Computed values

Sc1 Te4 Tl2 Y1 in P2/m was studied in DFT (PBEsol), where its volume per atom equals 31.6 Å^3/atom.